First-principles data

Crystal & Symmetry & Case & Functional & Surface energy [J/m2] \\
\hline
orthorhombic CaS4Sr3 & Cmmm, #65 & (010)-oriented surface & r2SCAN & 0.46 \\
monoclinic HfOZr4 & C2/c, #15 & (11-1)-oriented surface & r2SCAN & 2.03 \\